Computed values

| Formula | Space group | Case | Method | Result |
|---|---|---|---|---|
| AuCu | - | (110) thin film, about 10 Å thick, with Ti for the outermost Au | DFT (PBE) | mean nearest-neighbor separation 2.674 Å; substituent–host NN distance in the slab 2.696 Å |
| VReSi4 | C2/m | (1 0 0) face, 7.7 Å film | DFT (PBEsol) | mean nearest-neighbor separation 2.503 Å; film thickness measured between the outermost atomic centers 6.319 Å; shortest interatomic distance d_min 2.484 Å |
| CrB-type nickel monoboride | - | (0 0 1) face, 7.4 Å film | DFT (PBEsol) | mean nearest-neighbor separation 1.925 Å; film thickness measured between the outermost atomic centers 5.841 Å; shortest interatomic distance d_min 1.784 Å |
| InAlN2 | P3m1 | (11-20) surface, 5.0 Å film | DFT (PBE) | mean nearest-neighbor separation 1.918 Å; film thickness measured between the outermost atomic centers 3.622 Å; shortest interatomic distance d_min 1.821 Å |
| ordered MoS1.5Se0.5 | Cm | two-dimensional structure, 2 layers | PBE+D3(BJ) | mean nearest-neighbor separation 2.420 Å; height difference Δz between the highest and lowest atoms 9.462 Å; mean interlayer spacing ⟨d⟩ 6.169 Å |
| rock-salt InN | Fm-3m | (001) surface, 4.7 Å film | DFT (PBEsol) | mean nearest-neighbor separation 2.294 Å; film thickness measured between the outermost atomic centers 2.320 Å; shortest interatomic distance d_min 2.294 Å |
| IrNiGaBi | Pmn21 | (1 0 0) face, 7.8 Å film | DFT (r2SCAN) | mean nearest-neighbor separation 2.485 Å; film thickness measured between the outermost atomic centers 7.007 Å; shortest interatomic distance d_min 2.401 Å |
| ordered Ta0.5Nb0.5As0.5P0.5 | Imm2 | (0 1 0) face, 5.1 Å film | DFT (r2SCAN) | mean nearest-neighbor separation 2.491 Å; film thickness measured between the outermost atomic centers 3.524 Å; shortest interatomic distance d_min 2.438 Å |
| TiS3 | P21/m | sheet, 2 layers | r²SCAN+D3(BJ) | mean nearest-neighbor separation 2.242 Å; height difference Δz between the highest and lowest atoms 14.38 Å; mean interlayer spacing ⟨d⟩ 8.718 Å |
| Zn6TeS2Se3 | C2 | (1 0 0) face, 17.9 Å film | DFT (PBEsol) | mean nearest-neighbor separation 2.362 Å; film thickness measured between the outermost atomic centers 16.32 Å; shortest interatomic distance d_min 2.265 Å |
| ordered Sc0.6In0.4N | C2/m | (1 0 0) face, 18.4 Å film | DFT (PBEsol) | mean nearest-neighbor separation 2.187 Å; film thickness measured between the outermost atomic centers 17.24 Å; shortest interatomic distance d_min 1.990 Å |
| Heusler TiRu2Al | Fm-3m | (1 1 0) face, 8.5 Å film | DFT (PBEsol) | mean nearest-neighbor separation 2.534 Å; film thickness measured between the outermost atomic centers 6.452 Å; shortest interatomic distance d_min 2.515 Å |
| InSn | - | (010) thin film, about 10 Å thick ({110} on the underlying cubic axes), with Tl for the outermost In | DFT (PBEsol) | mean nearest-neighbor separation 3.153 Å; height difference Δz between the highest and lowest atoms 8.423 Å; substituent–host NN distance in the slab 3.283 Å |
| TiNbRu2 | Fm-3m | (110) surface, 8.7 Å film | DFT (PBEsol) | mean nearest-neighbor separation 2.595 Å; film thickness measured between the outermost atomic centers 6.709 Å; shortest interatomic distance d_min 2.498 Å |
| CeSn3 | Pm-3m | (111) surface, 10.9 Å film | DFT (PBE) | mean nearest-neighbor separation 3.233 Å; film thickness measured between the outermost atomic centers 8.292 Å; shortest interatomic distance d_min 3.168 Å |
| WTeS | C2/m | sheet, 2 layers | PBE+D3(BJ) | mean nearest-neighbor separation 2.506 Å; height difference Δz between the highest and lowest atoms 10.54 Å; mean interlayer spacing ⟨d⟩ 6.627 Å |
| AgRhO2 | P63/mmc | (10-10) face, 7.9 Å film | DFT (PBEsol) | mean nearest-neighbor separation 2.023 Å; film thickness measured between the outermost atomic centers 6.896 Å; shortest interatomic distance d_min 1.974 Å |
| CoAgAs4 | P21/c | (010) surface, 12.0 Å film | DFT (PBE) | mean nearest-neighbor separation 2.353 Å; film thickness measured between the outermost atomic centers 10.45 Å; shortest interatomic distance d_min 2.279 Å |
| TaW2Mo2 | I4/mmm | (110) surface, 9.0 Å film | DFT (PBE) | mean nearest-neighbor separation 2.673 Å; film thickness measured between the outermost atomic centers 6.793 Å; shortest interatomic distance d_min 2.649 Å |
| WMoS2Se2 | Pm | sheet, 3 layers | r²SCAN+D3(BJ) | mean nearest-neighbor separation 2.443 Å; height difference Δz between the highest and lowest atoms 16.27 Å; mean interlayer spacing ⟨d⟩ 6.425 Å |
| nickel antimony sulfide | P213 | (0 0 1) face, 6.0 Å film | DFT (PBE) | mean nearest-neighbor separation 2.354 Å; film thickness measured between the outermost atomic centers 4.484 Å; shortest interatomic distance d_min 2.231 Å |
| Li2Mg | Cmcm | (100) surface, 12.2 Å film | DFT (PBE) | mean nearest-neighbor separation 2.868 Å; film thickness measured between the outermost atomic centers 9.726 Å; shortest interatomic distance d_min 2.783 Å |
| TiNbO4 | I-4m2 | (1 0 0) face, 5.9 Å film | DFT (PBE) | mean nearest-neighbor separation 1.910 Å; film thickness measured between the outermost atomic centers 4.786 Å; shortest interatomic distance d_min 1.809 Å |
| CaLiAs | P-62m | (10-10) face, 12.4 Å film | DFT (PBE) | mean nearest-neighbor separation 2.780 Å; film thickness measured between the outermost atomic centers 11.28 Å; shortest interatomic distance d_min 2.658 Å |